With r2SCAN+rVV10, we obtain for Mg3BeTe4 (P-43m) a hole mass (harmonic mean over directions) of 0.451 m_e and an energy of mixing from BeTe and MgTe in the F-43m structure of 40.63 meV/atom. With DFT-HSE06, we obtain for Ga2SiTe (#122) a hole mass (harmonic mean over directions) of 0.177 m_e. Calculations on CsH4PdRb (#118) with SCAN (remark: doubtful) yield a hole mass (harmonic mean over directions) of 9.174 m_e. With GLLB-SC, we obtain for Ba2Ca2Cd2AsPBi2 (Cm) a hole mass (harmonic mean over directions) of 0.150 m_e. With r2SCAN+D3(BJ), we obtain for Hf2S10SnZr2 (#12) a hole mass (harmonic mean over directions) of 0.838 m_e. Calculations on HgZnSSe (Cm) with N12 yield a hole mass (harmonic mean over directions) of 0.150 m_e. Calculations on AlGeLiO6Si (#3) with DFT (LDA) yield a hole mass (harmonic mean over directions) of 2.363 m_e. With DFT-r2SCAN, we obtain for Li3AlGa2O6 (C2/m) a hole mass (harmonic mean over directions) of 1.662 m_e. Calculations on Ga2NP (#1) with DFT-r2SCAN (remark: doubtful) yield a hole mass (harmonic mean over directions) of 0.435 m_e. With DFT-PBEsol, we obtain for Cd4HgS2SeTe2 (#8) (remark: doubtful: the gap is so narrow that the bands may be inverted) a hole mass (harmonic mean over directions) of 0.090 m_e. With DFT-PBEsol, we obtain for Rb2SSe2 (Cmc21) a hole mass (harmonic mean over directions) of 2.134 m_e, a shear modulus (Hill average) of 8.05 GPa, a Young's modulus (Hill average) of 20.33 GPa, a highest zone-centre vibration of the computed cell of 346.8 cm⁻¹, a Poisson's ratio (Hill average) of 0.263 and a longitudinal speed of sound in a polycrystal of 2.578 km/s. Calculations on Br3GeIn (#148) with optB88-vdW yield a hole mass (harmonic mean over directions) of 0.445 m_e.